DFT results

HfSiO4 in I41/amd, N on O's site next to N on O's site, in its lowest form at each charge by r2SCAN meta-GGA (remark: the pair may not be bound; its two charges lie on unlike sites or axes; not checked against measurements) → transition level above valence band (0/-2) 2.52 eV, pressure coefficient of the transition level's height above the valence band (0/-2) 17 meV/GPa, pressure coefficient of the transition level's depth below the conduction band (0/-2) 8 meV/GPa
cubic diamond (carbon), vacancy-nitrogen pair ($\mathrm{V_{C}}$–$\mathrm{N_{C}}$), total spin moment of 0 μB in the +1 charge state and 1 μB in the 0 charge state by HISS (remark: may be a broken-symmetry spin state; this method missed its lab check) → transition level above valence band (+1/0) 0.76 eV, transition level below conduction band (+1/0) 5.26 eV